First-principles data

triclinic NaEu(C₂O₄)(SO₃)·3H₂O(011̄) surface (P1̄) (terminated by half a layer of H over H) was studied in r2SCAN+rVV10, where its scalar surface stress ½ Tr f (positive if tensile) equals -0.1 N/m.
L12 PtFe₃(110) surface (terminated by half a layer of Fe over FePt) was studied in r2SCAN, where its scalar surface stress ½ Tr f (positive if tensile) equals 1.4 N/m.
Within r2SCAN+rVV10, the (100) surface of La3Au3Bi4 (I-43d) (ending in half a plane of La2Au2 over 2 Bi) is found to have a scalar surface stress ½ Tr f (positive if tensile) of 1.0 N/m.
Within r2SCAN+rVV10, orthorhombic SnCu₂Te₃(010) surface (Imm2) (terminated by Te over Cu) is found to have a scalar surface stress ½ Tr f (positive if tensile) of 0.1 N/m.
Within r2SCAN, orthorhombic RhTmGe(101) surface (Pnma) (terminated by Tm₂Ge over Rh) is found to have a scalar surface stress ½ Tr f (positive if tensile) of 0.7 N/m.
Within r2SCAN, the (10-10) surface of YbPdSn (P-62m) (ending in half a plane of YbPdSn over Sn) is found to have a scalar surface stress ½ Tr f (positive if tensile) of 0.8 N/m.
Within r2SCAN, monoclinic Cu₂Ba₂O₃(100) surface (C2/m) (terminated by O over Ba) is found to have a scalar surface stress ½ Tr f (positive if tensile) of 0.6 N/m.
trigonal Pt₂NiO₆(101̄1) surface (P3̄1m) (terminated by O over O and Pt) was studied in r2SCAN, where its scalar surface stress ½ Tr f (positive if tensile) equals 2.2 N/m.
cubic Al₄Pt₁₃Y₆(110) surface (Im3̄m) (terminated by half a layer of Al over Pt) was studied in r2SCAN, where its scalar surface stress ½ Tr f (positive if tensile) equals 1.2 N/m.
orthorhombic AlY₂Ge₃(001) surface (Pnma) (terminated by Y over Ge) was studied in r2SCAN, where its scalar surface stress ½ Tr f (positive if tensile) equals 2.5 N/m.
cubic Bi₃Ba₄(100) surface (I4̄3d) (terminated by half a layer of Bi over 2 Ba) was studied in r2SCAN+rVV10, where its scalar surface stress ½ Tr f (positive if tensile) equals -0.1 N/m.
Within r2SCAN, monoclinic Sn₂Ba₄O(010) surface (P2₁/m) (terminated by half a layer of Ba over Ba₂Sn₂O and 2 Ba) is found to have a scalar surface stress ½ Tr f (positive if tensile) of 0.3 N/m.
Within r2SCAN, the (112) surface of Rh2CoSb (I4/mmm) (ending in Rh2CoSb over Rh2CoSb) is found to have a scalar surface stress ½ Tr f (positive if tensile) of 2.7 N/m.
orthorhombic MnTiSi₂(010) surface (Pbam) (terminated by half a layer of Mn over 2 Ti) was studied in r2SCAN, where its scalar surface stress ½ Tr f (positive if tensile) equals 1.2 N/m.
monoclinic Pb₂O₃(001) surface (P2₁/c) (terminated by Pb (out of PbO) over O, O (out of PbO), Pb, O, O, Pb, PbO, O, O, PbO and Pb) was studied in r2SCAN, where its scalar surface stress ½ Tr f (positive if tensile) equals -0.4 N/m.
cubic Pd₂MnAs(110) surface (Fm3̄m) (terminated by Pd2MnAs over Pd2MnAs) was studied in r2SCAN, where its scalar surface stress ½ Tr f (positive if tensile) equals 2.6 N/m.
Within r2SCAN, the (100) surface of Mo3Co2N (P4132) (ending in Mo over Co) is found to have a scalar surface stress ½ Tr f (positive if tensile) of 1.4 N/m.
Within r2SCAN, cubic Sn₃Pu(110) surface (Pm3̄m) (terminated by half a layer of Sn over PuSn) is found to have a scalar surface stress ½ Tr f (positive if tensile) of 0.6 N/m.
tetragonal RhMg₂(101) surface (I4/mmm) (terminated by Mg over Rh) was studied in r2SCAN, where its scalar surface stress ½ Tr f (positive if tensile) equals 1.4 N/m.
The (100) surface of Mo3B2 (P4/mbm) (ending in Mo over B) was studied in r2SCAN, where its scalar surface stress ½ Tr f (positive if tensile) equals 3.8 N/m.
orthorhombic BiBa₆Se₄(100) surface (Cmcm) (terminated by BiBa6Se4 over BiBa6Se4) was studied in r2SCAN+rVV10, where its scalar surface stress ½ Tr f (positive if tensile) equals 0.3 N/m.
trigonal Zn₂Cu₂Mg₃P₄(101̄0) surface (P3̄m1) (terminated by half a layer of Mg over CuZnP₂) was studied in r2SCAN, where its scalar surface stress ½ Tr f (positive if tensile) equals -0.1 N/m.
Within r2SCAN, orthorhombic Ag₂Sr(101) surface (Imma) (terminated by 2 Ag over Sr) is found to have a scalar surface stress ½ Tr f (positive if tensile) of 0.4 N/m.
Within r2SCAN+rVV10, alpha-HIO₃(001) surface (terminated by O over I) is found to have a scalar surface stress ½ Tr f (positive if tensile) of 0.6 N/m.
trigonal WPdSrO₆(0001) surface (P312) (terminated by half a layer of Sr over 3 O) was studied in r2SCAN, where its scalar surface stress ½ Tr f (positive if tensile) equals -1.0 N/m.
The (0001) surface of hexagonal-diamond Ge (P63/mmc) (ending in Ge over Ge) was studied in r2SCAN, where its scalar surface stress ½ Tr f (positive if tensile) equals -0.4 N/m.
orthorhombic RuPuB₂(101) surface (Pnma) (terminated by Ru over 2 Pu) was studied in r2SCAN, where its scalar surface stress ½ Tr f (positive if tensile) equals 2.9 N/m.
orthorhombic Ba₂Ge(010) surface (Pnma) (terminated by Ba₂Ge over Ba₂Ge) was studied in r2SCAN, where its scalar surface stress ½ Tr f (positive if tensile) equals 0.3 N/m.
Within r2SCAN, orthorhombic Ga₂Rh₄La₃Si₂(010) surface (Immm) (terminated by Ga2Rh4La3Si2 over Ga2Rh4La3Si2) is found to have a scalar surface stress ½ Tr f (positive if tensile) of 1.4 N/m.
Within r2SCAN+rVV10, monoclinic TiZr₂Te₆(401̄) surface (C2/m) (terminated by Te over Te, Zr, Te and Ti) is found to have a scalar surface stress ½ Tr f (positive if tensile) of 0.1 N/m.
rhombohedral BiAgSe₂(0001) surface (terminated by half a layer of Ag over Se) was studied in r2SCAN, where its scalar surface stress ½ Tr f (positive if tensile) equals -0.6 N/m.
tetragonal Rh₃P₂(111) surface (P4̄m2) (terminated by P over Rh) was studied in r2SCAN, where its scalar surface stress ½ Tr f (positive if tensile) equals 1.6 N/m.